First-principles data

[PBEsol+D3(BJ)-ATM] NpSb [Fm-3m], (001) surface, 15.3 Å film (remark: doubtful: it includes the strain energy of another functional's geometry): surface energy = 1.31 J m⁻²
[PBEsol+DMFT] Ni2Si (dinickel silicide) [Pmmn], (010) face, film thickness 3.8 Å: largest long-lived d-shell local moment in the paramagnetic state = 0.169 Bohr magnetons, largest equal-time local magnetic moment of any d shell = 0.985 Bohr magnetons, ratio of the quasiparticle effective mass to the band mass = 1.475
[GGA-PBEsol] RhAsTe [Pca2_1]: electron effective mass = 1.43 m0
[GGA-PBEsol] WInO4 (010) surface [Cmmm], film thickness 14.1 Å: DOS within ~0.2 eV of EF = 0.479 states/eV per atom
[SevenNet-0 (machine-learned potential)] MgZr4Rh5 [P4/mmm] (remark: doubtful: it relaxed to a cell whose proportions differ from the given one's by over 8%): ΔEf = -0.75 eV per atom
[r²SCAN] Zr3TiMoC5 [Cm], neutral Ti-on-Zr antisite (site 3 of 3), 30-atom cell, from the pure elements (remark: doubtful: it includes the strain energy of another functional's geometry): formation energy = -0.04 eV
[MN15-L] K2MnH6 [Fm-3m], Bi substituting for Mn, 1 in 4 (remark: doubtful: the run may have ended in a false, metastable or unconverged electronic or spin state): total spin moment ms of the cell = 8.074 Bohr magnetons
[HSE] TaNb2C3 (100) surface [P4/nmm], film thickness 7.9 Å (remark: doubtful: it includes the strain energy of another functional's geometry): surface energy = 3.46 J m⁻²
[WC] perovskite YTiO3, substitutional W impurity at the Ti site (W_Ti), 1-in-8 replacement (remark: doubtful: differences from other cells or methods may come from unequal k-meshes, smearings or other settings): largest single-site spin moment (m_max) = 1.128 Bohr magnetons
[AM05] Y3Sc5S8 [R-3m], Bi substituting for Sc (site 1 of 3), 1 in 10: DOS within ~0.4 eV of EF = 0.453 states/eV per atom
[LDA] PtSeTe [P2_1/m]: DOS within ~0.2 eV of EF = 0.345 states/eV per atom
[r2SCAN+SOC] Hf3Cu6Ga5 [C2/m], neutral Hf vacancy (V_Hf) (12-fold site), supercell size: 28 atoms, reference: pure elements (remark: doubtful: it includes the strain energy of another functional's geometry): formation energy = 2.88 eV
[HSE] InAu2Sb (11-20) surface [R-3m], film thickness 8.3 Å: theoretical electronic band gap = 0.00 eV
[r²SCAN] rhombohedral LaGaO3 [R-3c], Eu substituting for La, 25% Eu: total spin moment ms of the cell = 6 Bohr magnetons, largest single-site spin moment (m_max) = 6.118 Bohr magnetons
[HSE] PdAg4Sn, (100) surface slab, slab thickness of about 9 Å, indexed in the ordered cell, Ag atoms nearest the surface replaced with Au: work function = 4.86 eV
[r²SCAN] La2NiCu3Si4 [P-4m2], Fe substituting for Cu (site 1 of 3), 1 in 9: DOS within ~0.4 eV of EF = 0.400 states/eV per atom, degree of spin polarisation around EF = -7.66 %, total spin moment ms of the cell = 2.052 Bohr magnetons, largest single-site spin moment (m_max) = 2.121 Bohr magnetons
[r2SCAN+SOC] Ca2SnBiO6 [R3], neutral Ca vacancy (V_Ca) (site 1 of 2), supercell of 30 atoms: DOS within ~0.4 eV of EF = 0.101 states/eV per atom
[r²SCAN] HfTaNi6 [P-6m2], Pd substituting for Ni (site 1 of 2), 1 in 18: unit-cell parameter a = 5.177 Å, c = 4.287 Å, average nearest-neighbor distance at the 12-coordinate dopant site = 2.637 Å, volumetric strain based on volume per atom = 1.619 %
[vdW-DF2] Sr2CaPt8Pd [C2/m]: DOS within ~0.4 eV of EF = 0.613 states/eV per atom
[PET-OMat-S (machine-learned potential)] Na2LaYTe3S [Pm]: polycrystalline shear modulus in the Voigt-Reuss-Hill approximation = 14.62 GPa, Young's modulus (Voigt–Reuss–Hill average) = 36.35 GPa, highest Γ-point phonon frequency of the simulation cell = 209.8 1/cm, ΔE_mix vs. P2/m Na2LaYS4 and P2/m Na2LaYTe4 = 32.01 meV atom⁻¹, Hill-averaged Poisson ratio = 0.243, longitudinal acoustic velocity (polycrystalline average) = 3.092 km s⁻¹
[r²SCAN] NbW4CrN6 [P-6m2], neutral W vacancy (V_W) (site 2 of 2), supercell size: 48 atoms, reference: pure elements (remark: not the ground state; doubtful: it includes the strain energy of another functional's geometry): formation energy = -1.41 eV
[MGGAC] Li4Y3LuPt4Ge4 [P-43m]: hole effective mass (harmonic mean over directions) = 0.204 m0
[HISS] TaV5W6, (001) film, about 13 Å thick ({110} on the underlying cubic axes), with Ti for the outermost V: work function = 5.07 eV
[rMS-RPBEl] GdBiS3 [Cm]: magnetic moment = 1.40 μB/atom
[GGA-PBEsol] Ta2PdAl3 [P6_3/mmc], neutral antisite Al on the Pd sublattice (Al_Pd), supercell size: 36 atoms, reference: pure elements: formation energy = 1.55 eV
[mBEEF] ordered Sn0.0625Si0.4375Ge0.5 [Pmm2], neutral antisite Si on the Ge sublattice (Si_Ge) (site 3 of 6), supercell of 32 atoms: theoretical largest energy gap near the Fermi level = 0.733 eV, theoretical energy gap between occupied and unoccupied states = 0.733 eV
[r²SCAN] BaY3Ru (10-10) surface [P6_3/mmc], film thickness 6.7 Å: surface energy = 0.58 J m⁻²
[GGA-PBEsol] VIrCuGa (110) surface [F-43m], film thickness 10.5 Å: magnetic moment = 0.17 μB/atom
[SevenNet-0 (machine-learned potential)] ZrCu2Zn10 [P-1], Cd substituting for Zn (10-fold site), 1 in 20: ΔE_sub = 0.60 eV
[HSE] Sc5Ag4Zn [P4/mmm]: theoretical electronic band gap = 0.00 eV
[r²SCAN] β-B3Si, Cu substituting for B (site 1 of 4), 1 in 48: unit-cell parameter a = 8.309 Å, b-axis length = 12.61 Å, c = 6.278 Å, average nearest-neighbor distance at the 6-coordinate dopant site = 2.091 Å, volumetric strain based on volume per atom = 0.919 %
[GGA-PBEsol] CaWO4 (calcium tungsten oxide) [I4_1/amd], substitutional Nb impurity at the W site (Nb_W), 1-in-6 replacement: total spin moment ms of the cell = 1 Bohr magnetons, largest single-site spin moment (m_max) = 0.186 Bohr magnetons